Computed values

1. Sc at the Σ7 (321)[-111] symmetric tilt grain boundary in bcc Mo, substituting for Mo 2.0 Å from the boundary plane, one solute atom per 0.93 nm²: r2SCAN meta-GGA (remark: this method missed its lab check) impurity segregation energy with respect to the substitutional position in bulk Mo (negative = attractive) 0.06 eV